First-principles data

We ran rev-vdW-DF2 on Mo1 Nb1 S2 Se2 (space group Pm) and found that its DOS near E_F (about ±0.4 eV) is 0.548 states/eV per atom. When Br substituting for Se in ScSe (space group I4/mmm) (under -1.6% of biaxial strain in the (001) plane, 1 in 16) is calculated with PBE, the DOS near E_F (about ±0.4 eV) is 0.624 states/eV per atom. We ran PBE on Cu-site Au in Cu1 O3 Os1 (space group R-3c) (1 in 8) and found that its DOS near E_F (about ±0.4 eV) is 0.706 states/eV per atom. When Al1 C1 Nb2 (space group R-3m) is calculated with r²SCAN, the DOS near E_F (about ±0.4 eV) is 0.537 states/eV per atom. We ran WC on Co2 Fe1 Ni1 (space group P4/mmm) and found that its DOS near E_F (about ±0.4 eV) is 0.921 states/eV per atom, its spin polarisation in the vicinity of the Fermi level is -51.26 % and its max. atomic spin moment m_s is 2.633 μ_B. When Ru-site Nb in rutile-type ruthenia (1 in 8) is calculated with PBEsol, the DOS near E_F (about ±0.4 eV) is 0.636 states/eV per atom. We ran LDA on Al1 B2 Ta3 (space group C2/m) and found that its DOS near E_F (about ±0.4 eV) is 0.302 states/eV per atom. When Au1 Bi1 Cu1 Sn1 (space group Pmm2) is calculated with vdW-DF, the DOS near E_F (about ±0.4 eV) is 0.428 states/eV per atom.